{"formula": "intermetallic RhCoPt2 (11-20)", "sg": "R-3m", "case": "8.1 Å thick", "xc": "HSEsol", "density of states N(E) averaged over approximately EF ± 0.2 eV [states/eV per atom]": 0.387, "spin polarisation near the Fermi level [%]": -45.50, "maximum site-projected spin moment [μ_B]": 2.366}
{"formula": "intermetallic CaSc2In3", "sg": "P4/mmm", "xc": "PBEsol", "density of states N(E) averaged over approximately EF ± 0.2 eV [states/eV per atom]": 0.745, "arithmetic mean of the Voigt and Reuss shear moduli [GPa]": 23.16, "Young's modulus (Voigt–Reuss–Hill average) [GPa]": 61.34, "C11 [GPa]": 64.80, "C12 [GPa]": 55.00, "C13 [GPa]": 54.09}
{"formula": "Ti3V2N4", "sg": "C2/m", "case": "(001) surface, 6.2 Å film", "xc": "r2SCAN+D3(BJ)-ATM", "density of states N(E) averaged over approximately EF ± 0.2 eV [states/eV per atom]": 0.660}
{"formula": "indium telluride In3Te", "sg": "P4/mmm", "case": "(110)-oriented surface, 11.1 Å thick", "xc": "PBEsol", "remark": "doubtful", "density of states N(E) averaged over approximately EF ± 0.2 eV [states/eV per atom]": 0.369}
{"formula": "ScRhGe", "sg": "Pnma", "case": "(010) surface, 6.2 Å film", "xc": "r²SCAN", "density of states N(E) averaged over approximately EF ± 0.2 eV [states/eV per atom]": 0.534}
{"formula": "intermetallic RuPtZnAl (110)", "sg": "F-43m", "case": "17.0 Å thick", "xc": "r2SCAN+SOC", "remark": "doubtful", "density of states N(E) averaged over approximately EF ± 0.2 eV [states/eV per atom]": 0.450}
{"formula": "tantalum vanadium nitride TaV2N", "sg": "C2/m", "case": "(010)-oriented surface, 8.7 Å thick", "xc": "PBEsol", "density of states N(E) averaged over approximately EF ± 0.2 eV [states/eV per atom]": 0.811}
{"formula": "intermetallic V2Ir3Zn", "sg": "P4/mmm", "xc": "r2SCAN+SOC", "density of states N(E) averaged over approximately EF ± 0.2 eV [states/eV per atom]": 0.882}
{"formula": "CuAl2-type Ta2Ni", "xc": "WC", "density of states N(E) averaged over approximately EF ± 0.2 eV [states/eV per atom]": 0.987}
{"formula": "chromium tin sulfide Cr4SnS8", "sg": "F-43m", "case": "(001)-oriented surface, 10.0 Å thick", "xc": "LDA", "density of states N(E) averaged over approximately EF ± 0.2 eV [states/eV per atom]": 0.296, "spin polarisation near the Fermi level [%]": 77.55, "maximum site-projected spin moment [μ_B]": 2.866}
{"formula": "titanium tungsten boride Ti2WB2", "case": "(100) film, about 9 Å thick, orientation given in the ordered crystal's axes, with hafnium in place of the outermost titanium", "xc": "HSE06", "density of states N(E) averaged over approximately EF ± 0.2 eV [states/eV per atom]": 0.389}
{"formula": "Mg2Y3Au3Zn", "sg": "Amm2", "case": "(010) surface, 19.5 Å film", "xc": "r2SCAN+SOC", "density of states N(E) averaged over approximately EF ± 0.2 eV [states/eV per atom]": 0.755}
{"formula": "intermetallic Au5Zn4Al", "sg": "P4/mmm", "xc": "HISS", "density of states N(E) averaged over approximately EF ± 0.2 eV [states/eV per atom]": 0.200}
{"formula": "vanadium tungsten germanide VWGe4", "sg": "P4/mmm", "xc": "HSE06", "density of states N(E) averaged over approximately EF ± 0.2 eV [states/eV per atom]": 0.285}
{"formula": "Y3PSb2", "sg": "I4/mmm", "xc": "MS-B86bl", "density of states N(E) averaged over approximately EF ± 0.2 eV [states/eV per atom]": 0.119}
{"formula": "zirconium titanium telluride Zr2TiTe6", "sg": "C2/m", "xc": "r2SCAN+rVV10", "density of states N(E) averaged over approximately EF ± 0.2 eV [states/eV per atom]": 0.288}